Computed values

We ran r2SCAN+SOC on C5H6O2 (P212121) and found that its r2SCAN gap with SOC is 2.91 eV.